Simulation summary

1. (110) Pd7Cr3 surface [#12], 14.9 Å film: vdW-DF2 (remark: not the ground state; doubtful: it includes the strain energy of another functional's geometry) E_surf 1.24 J m⁻²
2. Cs3RbC4O4 [Amm2]: hybrid DFT (HSE06) E_f -0.85 eV/atom
3. TaTi2HfN4 [#25], neutral antisite Ti on the Ta sublattice, 32-atom cell, from the pure elements: DFT-PBEsol E_form -1.04 eV
4. InN: r2SCAN+D4 computed energy gap between occupied and unoccupied states 0.088 eV
5. (100) Al4InPSb4 surface [#82], 9.6 Å film: DFT-PBEsol EA 4.29 eV
6. (110) AgPd2Hf surface [#123], 9.6 Å film: N12 density of states within about 0.2 eV of the Fermi energy 0.433 states/eV per atom
7. Pt2IrZr [#123], neutral Zr vacancy, 32-atom cell: DFT (r2SCAN) density of states within about 0.4 eV of the Fermi energy 0.624 states/eV per atom
8. NbV6Mo2 [C2/m]: HISS computed bandgap energy 0.00 eV